DFT results

atomic S on the Al-terminated γ-TiAl(110) surface, indices of the four-atom cell, 1.5 S atoms/nm², most stable site; RPBE on rescaled rev-vdW-DF2 geometries (remark: the same calculation in rev-vdW-DF2 missed its lab check on pure metals); adsorption energy (S taken from gaseous H2S minus H2, negative if exothermic): -1.80 eV
clean InAs(001) β2(2×4), reaction GaCH3(g) → GaCH3* (adsorption of a growth species), 2.96 nm² cell; HSE06-D3(BJ)//r2SCAN+rVV10 (remark: not checked against measurements); adsorption energy (negative if bound): -2.04 eV
one Ne atom on free-standing monolayer h-BN with a triangular 16-atom hole (ten B and six N) whose 12 rim atoms are replaced by O, the relaxed defect's two sides differ, and one is called the upper; r2SCAN+rVV10 (remark: r2SCAN+rVV10 missed its lab check on the few such cases measured); adsorption energy (in its physisorption well on the upper side, negative if bound): -0.055 eV
adatom of chlorine on the RuAl(110) surface terminated by a mixed aluminum–ruthenium layer, 1.3 Cl atoms/nm², most stable site; BEEF-vdW on rescaled rev-vdW-DF2 geometries (remark: the same calculation in rev-vdW-DF2 missed its lab check on pure metals); adsorption energy (Cl taken from gaseous HCl minus ½ H2, negative if exothermic): -1.24 eV
atomic helium (one atom) on freestanding 1L 1H-MoSe<sub>2</sub> with one vacancy in the top Se sublayer; rev-vdW-DF2 on r2SCAN+rVV10 geometries (remark: r2SCAN+rVV10 missed its lab check on the few such cases measured); adsorption energy (in its physisorption well on the upper side, negative if bound): -0.025 eV
adatom of boron on the PtSi(011) surface terminated by silicon atoms, axes b < a < c, 1.3 B atoms/nm², most stable site; rev-vdW-DF2 (remark: this method missed its lab check on pure metals; metastable, as a structure with a displaced host atom lies lower); adsorption energy (B taken from gaseous BH3 minus 3/2 H2, negative if exothermic): 0.39 eV
clean AlAs(001) in its c(4×4)-β reconstruction, reaction InCH3(g) → InCH3* (adsorption of a growth species), 1.28 nm² cell; HSE06-D3(BJ)//r2SCAN+rVV10 (remark: not checked against measurements; a bond of the slab itself opens); adsorption energy (negative if bound): -2.16 eV